Task: estimate the r2SCAN result for the 13 non-hydroxyl O atoms (those within 4 Å of the defect) at interstitial H (charge +1; as a hydroxyl; nearest metals In at 2.4 Å, Ga at 2.4 Å, Ga at 2.5 Å, In at 2.6 Å and In at 3.8 Å) in amorphous ternary oxide containing indium and gallium in a mole ratio of 1 to 1 (remark: not checked against measurements; a learned potential made the glass; without the cell's charged background, about 0.2 eV higher per unit of positive charge).
Answer: mean initial-state O 1s binding-energy shift (relative to the same atoms without the defect) 0.17 eV

Q: What does HSE06 on r2SCAN geometries give for an O atom (bonded to 2 In and 1 Ga at 1.90 to 2.10 Å) in amorphous ternary oxide containing indium and gallium in a mole ratio of 1 to 2 (defect-free quenched configuration #5) (remark: such values missed their lab check; a learned potential made the glass)?
A: The quadrupole coupling C_Q of ¹⁷O is 2.27 MHz.

Task: estimate the PBEsol ΔSCF on r2SCAN+rVV10 geometries result for a C atom (in C8H13Pt; bonded to H, 2 C and Pt) of reacted Pt(MeCp)Me3 (split into C8H13Pt (on Ge and Si) and CH3 (on Si)) on Si<sub>0.5</sub>Ge<sub>0.5</sub>(100)-p(2×2) (clean, asymmetric-dimer model) (θ = 0.82 nm⁻²) (remark: its lab check passed, but had no case like this; one random arrangement of the alloy; other products may be lower; less sure, as electrons probably drifted into a level that the hole pulls down).
Answer: core-level C 1s binding energy (from the vacuum level of the adsorbate-free surface, calibrated to one measured line) 289.29 eV

Task: estimate the HSE06 ΔSCF result for an added O atom (bonded to 1 Al at 1.80 Å and 2 Ga at 1.90 to 1.92 Å; 1.1 Å into the Al0.25Ga0.75N from the interface at the N face (000-1) of Al0.25Ga0.75N) at an N dangling bond (backed by two Ga and one Al) with O in place of the N (charge 0; 1.1 Å into the Al0.25Ga0.75N from the interface at the N face (000-1) of Al0.25Ga0.75N) in a stack of SiO<sub>2</sub>/Al<sub>0.25</sub>Ga<sub>0.75</sub>N (polar faces) (remark: atoms' shifts narrowly missed their lab check; one small model of the interface; includes this model's interface dipole).
Answer: core-level O 1s binding-energy shift (relative to the mean line inside the amorphous SiO2 without the defect) -0.19 eV

Q: What does r2SCAN+rVV10 give for the band of the in-plane vibration of H bonded to three Mo (mixed with the up-and-down vibration of H bonded to three Mo; the lower in wavenumber of 2 such; one mode per cell) at the reacting site after the step Et* → CH2=CH2* + H* (earlier: Et is adsorbed alone) on Mo(110) (clean) (1.1 nm² surface cell) (remark: not checked against measurements; the product may have lower forms)?
A: The infrared intensity (per cell, field normal to the surface) is 0.1 km/mol.

Q: What does HSE06 give for interstitial In near the interface of amorphous HfO2 on amorphous In3GaZn2O8 (1.0 Å into the amorphous HfO2 from interface 1, bonded to 4 O at charge +3, bonded to 1 In + 3 O at charge +1, Fermi level at the VBM of amorphous In3GaZn2O8, against tetragonal In) (remark: one site in one model; includes a wider rearrangement of the stack; not converged with the cell's size; a hybrid's energy for a metal is a doubtful reference; not checked against measurements)?
A: The formation energy (charge +3) is -5.41 eV and the formation energy (charge +2) is -3.27 eV.

Q: What does r2SCAN+rVV10 give for perovskite-phase CaTiO<sub>3</sub> with 2 indium substituted for titanium and 1 oxygen vacancy for every 8 formula units (most stable configuration found, fully relaxed, P1 symmetry, pseudocubic a ≤ b ≤ c) (remark: not checked against measurements)?
A: The lattice constant a is 3.841 Å, the lattice constant b is 3.872 Å, the lattice constant c is 3.888 Å, the volume per formula unit is 57.80 Å³, the mean bond angle at the anions that join octahedra is 150.4 degrees and the largest deviation of a cell angle from 90° is 1.3 degrees.

Task: estimate the r2SCAN on HSE06 geometries result for substitutional Tc on the Ti site (Tc<sub>Ti</sub>) in tetragonal O<sub>3</sub>SrTi (space group I4/mcm) (charge +1, spin 1, about C1 symmetry, nucleus: O with 1 Tc at 1.93 Å, 1 Ti at 2.04 Å and 2 Sr at 2.69 Å, 1.93 Å from the atom with the most spin) (remark: some of the distortion may be the host's own; in a test radical the isotropic part was over 25% off the all-electron value).
Answer: isotropic ¹⁷O hyperfine coupling a -3.08 MHz and axial ¹⁷O hyperfine coupling b (A∥ = a + 2b) -5.96 MHz